Simulation summary

We ran GGA-PBEsol on the band of the Ru-C stretch of C bonded to O and Ru (one mode per cell) at the reacting site after the step O-Ru(C5H5)(CO)2* + H2O → O-Ru(OH)(CO)2* + CpH (earlier: RuCpEt(CO)2 binds at O-H and loses Et as C2H6) on hydroxylated α-cristobalite SiO2(101) (single silanols, 4.9 OH/nm²) (in-plane cell area of 1.6 nm²) (remark: the product may have lower forms) and found that its bond length averaged over the stretching bonds is 1.785 Å.